{"formula": "silver copper fluoride AgCuF6", "sg": "P312", "case": "shear strain of +3.6% between the [11-20] and [1-100] directions", "xc": "HISS", "theoretical VBM–CBM gap [eV]": 3.3}
{"formula": "Rh-Cu-Au compound Rh8CuAu", "sg": "P4/m", "xc": "LAK", "remark": "doubtful: it includes the strain energy of another functional's geometry", "mixing energy relative to Rh4Cu and Rh4Au in the I4/m structure [meV/atom]": -1.599}
{"formula": "Be-Zn compound Be2Zn", "sg": "Fd-3m", "xc": "GGA-PBEsol", "room-temperature resistivity [μΩ-cm]": 11}
{"formula": "rubidium potassium calcium antimonide RbKCa2Sb2", "sg": "P4mm", "xc": "WC", "remark": "doubtful", "effective mass of electrons [m_e]": 0.24}
{"formula": "Lu-Pd-In compound LuPd4In", "sg": "F-43m", "xc": "r²SCAN", "electronic DOS in a window of about ±0.2 eV centered on the Fermi energy [states/eV per atom]": 0.509}
{"formula": "iridium nickel zinc boride IrNi2ZnB", "sg": "P4/mmm", "xc": "HSE", "formation enthalpy [eV atom⁻¹]": -0.2}
{"formula": "InGaPAs", "sg": "R3m", "xc": "GGA-PBEsol", "lowest Γ-point phonon frequency excluding acoustic modes (imaginary reported as negative) [cm⁻¹]": 40.52}
{"formula": "Ti-Ru-Ir compound Ti2Ru5Ir", "sg": "Amm2", "xc": "GGA-PBEsol", "formation enthalpy [eV atom⁻¹]": -0.3}
{"formula": "MgInAlO4", "sg": "R3m", "xc": "AM05", "effective mass of electrons [m_e]": 0.31}
{"formula": "Cu2CaGeS4", "sg": "I-42m", "xc": "GGA-PBEsol", "bulk modulus B [GPa]": 67}
{"formula": "Ga4AlAs2Sb3", "sg": "Imm2", "xc": "PET-OMat-S (machine-learned potential)", "formation enthalpy [eV atom⁻¹]": -0.2}
{"formula": "Cu2B2SSe3", "sg": "C2", "xc": "LDA", "formation enthalpy [eV atom⁻¹]": -0.2}